Calculated properties

formula & system & theory & remark & ΔE$_{rxn}$ (species adsorbed separately) [eV] \\
\hline
the reaction Al(CH3)3* → Al(CH3)2* + CH3* on Al/Sc-terminated Al3Sc(111) precovered with 16.4 Al per nm² & 1.16 nm² cell & optB88-vdW//rev-vdW-DF2 & this method puts whole depositions too far uphill; the surface itself rearranges; an adsorbed state may be short-lived; the layer rearranges into a lower form than its reference & -0.29 \\
the reaction Ru(C2H5)Cp(CO)2* + O* → Ru(C2H5)(CO)2* + cyclo[CH(O)CHCHCHCH]* on Ru(10-15) & - & r2SCAN+rVV10//rev-vdW-DF2 & this method puts whole depositions too far uphill & -0.54 \\
SiHF$_2$(ads) → SiHF(ads) + F(ads) on the Mo(110) surface & - & RPBE//rev-vdW-DF2 & not checked against measurements & -0.04 \\
Pt(CH$_3$)$_2$(ads) → Pt(CH$_2$)(CH$_3$)(ads) + H(ads) on Si-terminated PtSi(011) (axes b < a < c) & - & RPBE//rev-vdW-DF2 & this method puts whole depositions too far uphill; a pose with a barely broken bond is lower & 0.09 \\